DFT results

Formula & System & Theory & Remark & Result \\
\hline
Pca2₁ Hf0.5Zr0.5O2 with 6.25% K on cation sites, compensated by vacancies on 4.69% of O sites & unstressed, disorder represented by a single Hf15Zr15K2O61 quasirandom cell & PBEsol & a more distorted form of the stress-free polar phase is lower & one third of the trace of the static dielectric tensor at fixed strain 23.4; static dielectric constant for E ∥ a (long axis), clamped cell 21.3; static relative permittivity εr along the b axis at constant strain 24.3; κ along the polar axis c (static, fixed strain) 24.7 \\
perovskite SrTiO3 with 4 Ba for Sr in 8 formula units & one quasi-random cell, (110) film at -2% biaxial strain, space group Ama2, pseudocubic axes a ≤ b, single domain at 0 K and fixed strain & r2SCAN+rVV10 with PBEsol's Born charges and ε∞ & this method missed its lab check; for one orientation of the dopants; the cell is polar, so this may be a frozen ferroelectric's response; omits the quantum motion that keeps real SrTiO3 non-polar & average static dielectric constant 95.2; out-of-plane static dielectric constant 72.8; static εr (E ∥ a) 78.6; b-axis static dielectric constant 78.6; c-axis static dielectric constant 128 \\